Calculated properties

[rev-vdW-DF2 with spin-orbit coupling] 6-layer WS2 in the AbA–BcB–CaC–AbA–CaC–AbA stacking order (bottom to top), anion positions in capital letters, lowest atomic plane first (remark: not checked against measurements): share of the conduction band minimum on layer 5 from the bottom = 4 %, share of the conduction band minimum on layer 6 from the bottom = 1 %
[r²SCAN+rVV10] MoS2 multilayer of 6 layers stacked AbA CaC AbA BcB AbA BcB, anion positions in capital letters, lowest atomic plane first (remark: not checked against measurements): share of the conduction band minimum on layer 5 from the bottom = 0.00 %, share of the conduction band minimum on layer 6 from the bottom = 0.00 %
[r²SCAN+rVV10] a 6-layer stack of WSe2 in AbA BcB AbA CaC BcB CaC stacking, sites lettered from the bottom, anions in capitals (remark: not checked against measurements): share of the conduction band minimum on layer 5 from the bottom = 38 %, share of the conduction band minimum on layer 6 from the bottom = 13 %